Simulation summary

- monoclinic Zr2TaTe6 (C2/m, #12): r²SCAN+rVV10 interband ε2 (0.5 eV) 13, interband ε2 (0.75 eV) 18, interband ε2 (1 eV) 18, interband ε2 (1.25 eV) 17, interband ε2 (1.5 eV) 13, interband ε2 (2 eV) 6.1
- orthorhombic Zr3RuB7 (Cmcm, #63): DFT (r2SCAN) interband ε2 (3 eV) 15, interband ε2 (5 eV) 9.9
- ScCo2Al (Pmma): DFT (r2SCAN) interband ε2 (0.5 eV) 76, interband ε2 (0.75 eV) 59, interband ε2 (1 eV) 41, interband ε2 (1.25 eV) 29, interband ε2 (1.5 eV) 26, interband ε2 (2 eV) 23
- orthorhombic Nb5Ag (Cmmm, #65): DFT (r2SCAN) interband ε2 (3 eV) 18, interband ε2 (5 eV) 11
- orthorhombic YRh2Ga5 (Immm, #71): DFT (r2SCAN) interband ε2 (0.5 eV) 60, interband ε2 (0.75 eV) 37, interband ε2 (1 eV) 35, interband ε2 (1.25 eV) 28, interband ε2 (1.5 eV) 24, interband ε2 (2 eV) 18
- orthorhombic Ti3CSb (Cmcm, #63): DFT (r2SCAN) interband ε2 (0.5 eV) 54, interband ε2 (0.75 eV) 43, interband ε2 (1 eV) 32, interband ε2 (1.25 eV) 27, interband ε2 (1.5 eV) 21, interband ε2 (2 eV) 15
- Pd4CuZn5 (P4/mmm): DFT (r2SCAN) interband ε2 (0.5 eV) 66, interband ε2 (0.75 eV) 34, interband ε2 (1 eV) 22, interband ε2 (1.25 eV) 15, interband ε2 (1.5 eV) 11, interband ε2 (2 eV) 7.9
- monoclinic Ba2AlSn3 (Cm, #8): DFT (r2SCAN) interband ε2 (3 eV) 16, interband ε2 (5 eV) 6.5
- cubic Nb6VGa (Pm-3, #200): DFT (r2SCAN) interband ε2 (3 eV) 17, interband ε2 (5 eV) 11
- monoclinic Ca2YScTe4 (P2/m, #10): r²SCAN+rVV10 interband ε2 (0.5 eV) 1.5, interband ε2 (0.75 eV) 1.3, interband ε2 (1 eV) 6.2, interband ε2 (1.25 eV) 4.7, interband ε2 (1.5 eV) 3.3, interband ε2 (2 eV) 1.8
- trigonal Sr2PdAl6 (P-3m1, #164): DFT (r2SCAN) interband ε2 (3 eV) 12, interband ε2 (5 eV) 5.0
- orthorhombic Ba4Ag3Zn (Pmm2, #25): DFT (r2SCAN) interband ε2 (0.5 eV) 46, interband ε2 (0.75 eV) 38, interband ε2 (1 eV) 29, interband ε2 (1.25 eV) 24, interband ε2 (1.5 eV) 15, interband ε2 (2 eV) 6.9